bare α-Al2O3(0001), surface Al atom (bonded to H and 3 O; 0.6 Å above the adsorbate-free surface's top heavy atom) beside reacted SiH3(NEt2) (split into C4H12NSi (on Al and O) and H (on Al)), coverage 0.73 per nm²; PBEsol ΔSCF on r²SCAN+rVV10 geometries (remark: its lab check passed, but had no case like this; its calibration, in a metal, may not carry over; other products may be lower); Al 2p3/2 XPS binding energy referred to the vacuum level of the surface before adsorption and calibrated to a single measured peak 78.09 eV
bare NiAl(110) surface, surface Al atom (bonded to 6 Ni and 2 Al, and to F of the adsorbate; 0.3 Å above the adsorbate-free surface's top heavy atom) beside adsorbed atomic F, coverage 1.08 per nm²; RPBE ΔSCF on r²SCAN+rVV10 geometries (remark: its lab check passed, but had no case like this; its calibration, in a metal, may not carry over); Al 2p3/2 binding energy (referenced to the Fermi level, calibrated to one measured line) 72.65 eV